First-principles data

Q: What does LDA give for Zn6S5Se(100) surface (space group #5) (5.7 Å film)?
A: The electron affinity is 3.8 eV.

Task: estimate the HISS result for CdNa4As2(11-20) surface (space group #166) (12.8 Å film).
Answer: ionization energy 4.1 eV

Q: What does PBEsol give for Sc2Sr2BaO6 (space group #139)?
A: The hole mass (harmonic mean over directions) is 1.319 m_e, the shear modulus (Hill average) is 46.75 GPa, the Young's modulus (Hill average) is 122.6 GPa, the elastic constant C11 is 152.0 GPa and the elastic constant C12 is 108.1 GPa.

Q: What does LDA give for the (100) surface of TaMo (space group C2/m) (11.9 Å film) (remark: doubtful: it includes the strain energy of another functional's geometry)?
A: The surface energy is 3.4 J/m².

Q: What does optB88-vdW give for WNb2TaS8 (space group #187)?
A: The density of states within about 0.4 eV of the Fermi level is 0.530 states/eV per atom.

Task: estimate the SevenNet-0 (machine-learned potential) result for WCo6Mn6Ge5 (space group #189) (middle pair) (remark: doubtful: the cell, or its vacuum, may be too small for this result).
Answer: interaction energy of the pair (negative for attraction) 0.142 eV

Q: What does PBEsol give for Ru4WTa5(101) surface (space group #123) (9.4 Å film)?
A: The work function is 4.4 eV.

Q: What does PBEsol give for Zn2HgS3(11-20) surface (space group #156) (7.8 Å film)?
A: The ionization energy is 5.9 eV.